With r2SCAN ΔSCF, we obtain for a C substitutional on O paired with a C substitutional on Si in low quartz (silicon dioxide) (charge 0, atom: C with 2 O at 1.33 to 1.34 Å and 1 C at 1.36 Å, part of the defect) (remark: such values missed their lab check) a C 1s core-level binding energy shift relative to substitutional C on the Si site in charge state 0 of -4.17 eV, an initial-state component of the C 1s XPS chemical shift, referenced to carbon substituting for silicon in the 0 charge state of -3.41 eV and a C 1s XPS shift due to final-state effects (referenced to carbon substituting for silicon in the 0 charge state) of -0.76 eV. With PBEsol ΔSCF on r2SCAN+rVV10 geometries, we obtain for a C atom (bonded to O and 2 C, and to Ru of the surface; C-O 1.42 Å, C-C 1.44 to 1.50 Å, C-surface Ru 2.11 Å) of intact adsorbed hexafluoroacetylacetone (enol) on clean Ru(0001) (adsorbate coverage of 0.99 per nm²) (remark: not checked against measurements) a core-level C 1s binding-energy shift (relative to C bonded to O and 2 C in gaseous Hhfac, 1.31, 1.36 and 1.52 Å from its heavy neighbours, after adding the adsorbate-free surface's work function) of -3.13 eV.